r2SCAN on r2SCAN+rVV10 geometries predicts that a Si atom (in Cl2H2NSi; bonded to N and 2 Cl, and to O of the surface) of the adsorbed product of the step O-SiCl3* + NH3 → O-SiCl2(NH2)* + HCl (earlier: SiCl4 binds at O-H and loses Cl as HCl) on α-cristobalite SiO2(101) with 4.9 single silanols per nm² (coverage 0.61 per nm²) (remark: the product may have lower forms) has a ground-state QTAIM charge of Si of 3.05 e, a Bader charge on core-ionised Si, counting the hole's positive charge of 2.86 e and a screening electrons gained by the adsorbate with the core hole (Bader count, which overstates charge transfer) of 0.23.

r2SCAN on r2SCAN+rVV10 geometries gives a surface Si atom (bonded to F and 2 Si, and to O of the adsorbate; 1.4 Å below the adsorbate-free surface's top heavy atom; Si-F 1.61 Å, Si-Si 2.35 Å, Si-adsorbate O 1.65 Å) beside reacted H2O2 (split into 2 × OH (on Si)) on Si(100)-(2×1) with the dangling bond of every dimer atom saturated by one F (adsorbed at a surface density of 0.85 × 10¹⁴ per cm²) (remark: other products may be lower) a ground-state QTAIM charge of Si of 1.54 e and a Bader charge on core-ionised Si, counting the hole's positive charge of 0.87 e.